K2Ti(BO3)2 in R-3m
functional: r2SCAN
Pugh ratio (K/G): 2.07
speed of longitudinal sound waves: 6.89 km/s
shear sound velocity: 3.73 km/s
average elastic wave velocity vm: 4.17 km/s
Debye temperature: 545 K
theoretical minimum κL: 1.5 W/(m K)

BaSr2LaIn4 in #166
functional: r2SCAN
remark: metallic, and in good metals electrons carry most of the heat
Pugh ratio (K/G): 1.91
speed of longitudinal sound waves: 3.20 km/s
shear sound velocity: 1.78 km/s
average elastic wave velocity vm: 1.98 km/s
Debye temperature: 182 K
theoretical minimum κL: 0.36 W/(m K)

TiCrIr6 in #187
functional: r2SCAN
remark: metallic, and in good metals electrons carry most of the heat
Pugh ratio (K/G): 1.71
speed of longitudinal sound waves: 5.43 km/s
shear sound velocity: 3.11 km/s
average elastic wave velocity vm: 3.46 km/s
Debye temperature: 427 K
theoretical minimum κL: 1.1 W/(m K)

NaBa4CuO4(CO3)2 in I-42m
functional: r2SCAN
Pugh ratio (K/G): 2.19
speed of longitudinal sound waves: 4.87 km/s
shear sound velocity: 2.59 km/s
average elastic wave velocity vm: 2.90 km/s
Debye temperature: 353 K
theoretical minimum κL: 0.94 W/(m K)